First-principles data

- ZrTe<sub>5</sub> [Cmcm], -1.5% [001] uniaxial strain: SCAN+rVV10 energy relative to the unstrained cell 1.646 meV/atom, uniaxial stress, positive in tension -1.030 GPa